{"formula": "tetragonal CdK2O2", "sg": "I4/mmm", "xc": "r2SCAN", "net moment [μB per atom]": 0.00}
{"formula": "Li4Ba3As4", "sg": "Immm", "xc": "r2SCAN+rVV10", "net moment [μB per atom]": 0.00}
{"formula": "tetragonal F4IRb", "sg": "I4/mcm", "xc": "r2SCAN+rVV10", "net moment [μB per atom]": 0.00}
{"formula": "tetragonal AsP3Zr2", "sg": "P4/nmm", "xc": "r2SCAN", "net moment [μB per atom]": 0.00}
{"formula": "tetragonal Fe2Ge2La", "sg": "I4/mmm", "xc": "r2SCAN", "net moment [μB per atom]": 1.09}
{"formula": "trigonal Ga3Pt2", "sg": "P-3m1", "xc": "r2SCAN+rVV10", "net moment [μB per atom]": 0.00}
{"formula": "MgIn2S4", "sg": "Fd-3m", "xc": "r2SCAN", "net moment [μB per atom]": 0.00}
{"formula": "tetragonal BCNiTb", "sg": "P4/nmm", "xc": "r2SCAN", "remark": "4f moments left out", "net moment [μB per atom]": 0.00}